| Compound | System | Theory | Remark | Result |
|---|---|---|---|---|
| c-[CCCHCHCHCH]* → CCHCHCHCHC* on Ru(10-15) | - | optB88-vdW//rev-vdW-DF2 | not checked against measurements | reaction energy for separately adsorbed reactants and products -0.60 eV |
| clean Mo(110) surface | reaction MoCl5 → MoCl4* + Cl* at a full inhibitor layer of methanethiol (bound by MeSH → CH3S* + ½ H2; 7.8 per nm²), less one molecule per cell,, lateral cell area: 1.54 nm² | optB88-vdW//r2SCAN+rVV10 | not checked against measurements; the inhibitors move aside, over an unknown barrier | reaction energy from the separated reactants to the adsorbed products -1.31 eV |